Computed values

* CoV2 [I4/mcm]: DFT-PBEsol density of electronic states g(E) within roughly 0.2 eV on either side of the Fermi level 1.108 states/eV per atom, GH 71.45 GPa, Hill-averaged Young's modulus 193.8 GPa, elastic modulus C11 325.4 GPa, elastic modulus C12 191.6 GPa, elastic modulus C13 147.7 GPa
* Al3CdY3Ge2 [P-62m]: DFT-PBEsol density of electronic states g(E) within roughly 0.2 eV on either side of the Fermi level 0.380 states/eV per atom, GH 42.23 GPa, Hill-averaged Young's modulus 108.3 GPa, elastic modulus C11 123.9 GPa, elastic modulus C12 62.43 GPa, elastic modulus C13 57.64 GPa
* MoVZr [Imma]: BEEF-vdW density of electronic states g(E) within roughly 0.2 eV on either side of the Fermi level 1.141 states/eV per atom
* Al2SiO [I-42d]: AM05 density of electronic states g(E) within roughly 0.2 eV on either side of the Fermi level 0.080 states/eV per atom